We ran r²SCAN on Fe2CoNiB4 (Pm) (Pm order) and found that its cell parameter a is 2.889 Å, its b-axis length is 5.945 Å, its cell parameter along the c axis is 3.925 Å, its theoretical density is 7.219 g cm⁻³ and its mean nearest-neighbor separation is 1.956 Å.
When La₂InTe (R-3m, #166) is calculated with PBEsol, the Debye temperature (elastic) is 186.0 K.
When rhombohedral potassium metaniobate is calculated with MACE-MPA-0 (machine-learned potential), the polycrystalline shear modulus in the Voigt-Reuss-Hill approximation is 29.07 GPa, the Young's modulus (Voigt–Reuss–Hill average) is 79.14 GPa, the elastic constant C11 is 177.5 GPa, the elastic constant C12 is 67.25 GPa, the elastic constant C13 is 44.90 GPa and the elastic constant C33 is 187.8 GPa.
When Ti₂V₃Rh (R-3m, #166) is calculated with r²SCAN, the average volume per atom is 14.8 Å^3/atom.
When Cs₂InH₅ (P4/mmm, #123) (-1% uniaxial strain along [110]) is calculated with HSE06, the calculated direct band gap is 2.901 eV, the m_h* (harmonic average over directions) is 0.784 mₑ, the E_strained − E_unstrained is 0.136 meV per atom and the tension-positive uniaxial stress is -0.146 GPa.
When Hf2TiSe6 (C2/m) is calculated with LDA, the near-Fermi-level density of states (DOS, window half-width ≈ 0.2 eV) is 0.135 states/eV per atom.
We ran SCAN0 on RbCrSe₂ (R-3m, #166) (spins up-up-down-down) and found that its highest spin moment of any atom is 3.132 μB and its ΔE relative to the FM-initialised state is 54.07 meV per Cr atom.
When matlockite-type BaFCl (P4/nmm, #129) (on the lattice of BaFBr) is calculated with r2SCAN+D4, the calculated band gap is 6.01 eV.
When ScFeSi (Pnma, #62) is calculated with OFR2, the near-Fermi-level density of states (DOS, window half-width ≈ 0.4 eV) is 0.996 states/eV per atom.
We ran rMS-RPBEl on HfFeAl₅ (P4/mmm, #123) (-2.4% biaxial strain in the (110) plane) (remark: doubtful: the average over energy may be far from the value at the Fermi level itself, and can even change the other way) and found that its near-Fermi-level density of states (DOS, window half-width ≈ 0.2 eV) is 0.388 states/eV per atom.
When TaVNi₁₂Ga₂ (I4/mmm, #139) is calculated with MACE-MPA-0 (machine-learned potential), the heat of formation is -0.32 eV per atom.
When IrRh₂Fe₃Pd₂ (Fmmm, #69) is calculated with PBEsol, the near-Fermi-level density of states (DOS, window half-width ≈ 0.2 eV) is 0.853 states/eV per atom, the near-E_F spin polarization is 3.17 % and the highest spin moment of any atom is 2.975 μB.
When CaCo2P2 (I4/mmm) is calculated with HSE06, the calculated band gap is 0.00 eV.
When ordered Ga₀.₈₇₅Al₀.₁₂₅Se (P3m1, #156) is calculated with PET-OMAD-S (machine-learned potential) (remark: doubtful: it includes the strain energy of another functional's geometry), the heat of formation is -0.57 eV per atom.
We ran PBEsol+DMFT on Tl₂LiMnH₆ (P-3m1, #164) (on the lattice of Cs2LiMnH6) and found that its largest persistent d-electron local moment in the paramagnet is 3.029 μB and its instantaneous d-shell moment (maximum over sites) is 3.268 μB.
We ran rev-vdW-DF2 on In₂Ga₂Te₃Se₃ (Cm, #8) and found that its heat of formation is -0.36 eV per atom.